Simulation summary

DFT (r2SCAN) predicts that Mn$_3$Ni$_7$Ge$_2$ (I4/mmm) has a magnetic moment of 1.28 μB per atom.

r2SCAN+rVV10 gives La2SnO (P4/nmm) a magnetic moment of 0.00 μB per atom.

r2SCAN+D4 gives ZrGeTe$_4$ (Cmc2$_1$) a magnetic moment of 0.00 μB per atom.

r2SCAN+rVV10 predicts that Cu$_4$Sn$_7$S$_{16}$ (R3m) has a magnetic moment of 0.00 μB per atom.

r2SCAN+rVV10 predicts that CaMoO$_4$ (I4$_1$/amd) has a magnetic moment of 0.00 μB per atom.

DFT (r2SCAN) gives Ni$_3$PtSi$_4$ (P2$_1$/m) a magnetic moment of 0.00 μB per atom.

HSE06+D3 gives SnTe$_7$S$_{16}$ (R$\bar{3}$m) a magnetic moment of 0.00 μB per atom.

DFT (LDA) predicts that Ni$_2$Si$_3$ (P6$_3$/mmc) has a magnetic moment of 0.00 μB per atom.